Compound  Method  Remark  Work of separation of the perfect crystal along the grain boundary planes [J m-2]
the Σ57 (558)[1-10] symmetric tilt grain boundary in bcc Nb  DFT (r2SCAN)  not checked against measurements  5.10